First-principles data

| crystal | case | theory | remark | result |
|---|---|---|---|---|
| free-standing fluorite (Fm-3m) CeO₂(100) slab with 6 cation layers | HF adsorbed on both faces, 1 per 29 Å² on each | r2SCAN+rVV10 | not checked against measurements; sensitive to the arrangement of H | unsigned vacuum potential jump ΔV_vac between opposite faces 0.00 eV; Δ(E_vac − E_VBM) relative to the bare film (bulk VBM, mean of the two faces) 0.06 eV |
| unsupported 8-cation-layer Hf₀.₅Zr₀.₅O₂ (201) slab cleaved from the antipolar Pbca phase | indexed with a = 10.0 Å, b = 5.2 Å, c = 5.1 Å, alternating Hf/Zr layers, coverage of 3 H₂O per 75 Å² surface cell on each side | r2SCAN on r2SCAN+rVV10 geometries | not checked against measurements; sensitive to the arrangement of H | unsigned vacuum potential jump ΔV_vac between opposite faces 0.35 eV |
| unsupported ultrathin film of rutile-phase GeO₂ (P42/mnm) consisting of 6 cation planes parallel to (100) | 2×2 in-plane cell, uptake of 5 H₂O per face per 51 Å² | r2SCAN+rVV10 | not checked against measurements; some molecules are loosely bound and turn easily; sensitive to the arrangement of H | unsigned vacuum potential jump ΔV_vac between opposite faces 0.01 eV; Δ(E_vac − E_VBM) relative to the bare film (bulk VBM, mean of the two faces) -2.08 eV |
| c-HfO₂ (111) slab in vacuum (Fm-3m, 5 cation layers) | H₂O adsorbed on both faces, 2 per 44 Å² on each | r2SCAN+rVV10 | not checked against measurements; the film left that phase as it relaxed, and what it became depends on the search; sensitive to the arrangement of H | unsigned vacuum potential jump ΔV_vac between opposite faces 0.93 eV |